Calculated properties

w-AlN, beryllium-germanium pair (Be_Al–Ge_Al), charge -1, spin 1/2, about Cs symmetry, nucleus: Al with 4 N at 1.89 to 1.91 Å, 2.94 Å from the atom with the most spin, mean of 2 alike, the lower in isotropic coupling's size of 2 such by PBEsol on HSE06 geometries (remark: this charge is never the stable one; the isotropic part lacks core polarization) → ²⁷Al isotropic hyperfine coupling constant -6.45 MHz, b(²⁷Al) = (A∥ − A_iso)/2 0.28 MHz
alpha-Al2O3, magnesium-nitrogen pair (Mg_Al–N_O), charge 0, spin 1, about C1 symmetry, nucleus: Al with 5 O at 1.80 to 1.94 Å and 1 N at 2.25 Å, 2.25 Å from the atom with the most spin by r²SCAN on HSE06 geometries (remark: the isotropic part lacks core polarization) → ²⁷Al isotropic hyperfine coupling constant -9.67 MHz, b(²⁷Al) = (A∥ − A_iso)/2 2.03 MHz